First-principles data

HSE06 run on near-interfacial V_O defect with one H atom added, a-SiO2 on a-InGaZnO4, model #2, 5.7 Å into the amorphous SiO2 from interface 1 (remark: one site in one model; shallow levels aren't counted; the passivant doesn't stay bonded at the defect; its depth differs with its charge) finished: stable charge state at the VBM of amorphous InGaZnO4 = 3 e, stable defect charge for the Fermi level at the bottom of the conduction band of amorphous InGaZnO4 = 1 e
r2SCAN run on N on O's site near the interface of amorphous Al2O3 on amorphous InGaZnO4, 2.5 Å into the amorphous InGaZnO4 from interface 1 (remark: one site in one model; shallow levels aren't counted; includes a wider rearrangement of the stack; its depth differs with its charge) finished: stable charge state at the VBM of amorphous InGaZnO4 = 3 e, stable defect charge for the Fermi level at the bottom of the conduction band of amorphous InGaZnO4 = -1 e